r²SCAN run on tetragonal AgCuAl₂Te₄ (space group I4̄) finished: E_f = -0.43 eV/atom